Calculated properties

Q: What does rev-vdW-DF2 give for TaS2H [R3m]?
A: The compression modulus is 58 GPa.

Task: estimate the MS2 result for iron monosilicide [No. 221] (at 9 GPa).
Answer: V/N 10.0 Å3/atom

Q: What does r2SCAN+rVV10 give for FeCo3Al2 [No. 123]?
A: The net spin moment is 0.87 μB per atom.

Task: estimate the r2SCAN-L result for Cd3HgSn4S4 [Cm] (+2% uniaxial strain along [001]).
Answer: average DOS within approximately ±0.4 eV of the Fermi level 0.212 states/eV per atom

Task: estimate the HSE06 result for Ag2In4Ni2BiSb3 [No. 5].
Answer: average DOS within approximately ±0.4 eV of the Fermi level 0.371 states/eV per atom

Task: estimate the SevenNet-0 (machine-learned potential) result for RhCuAl [No. 164] (remark: doubtful: the cell is unstable against strain in DFT).
Answer: second-order elastic constant C44 17.40 GPa, νH 0.428, longitudinal sound speed in the polycrystalline material 4.953 km/s, shear sound speed (polycrystalline) 1.756 km/s and θD^el 251.4 K

Q: What does HSE06 give for CsSnGaF6 [No. 1] (-2.4% uniaxial strain along [001]) (remark: doubtful: this method may have relaxed the cell to another structure than the given one; without LO-TO splitting)?
A: The highest phonon wavenumber at q = 0 (without LO–TO splitting) is 569 cm^-1.

Q: What does r2SCAN give for Na2PbSnCl6 [R3] (-1% uniaxial strain along [0001]) (remark: without LO-TO splitting)?
A: The highest phonon wavenumber at q = 0 (without LO–TO splitting) is 231 cm^-1.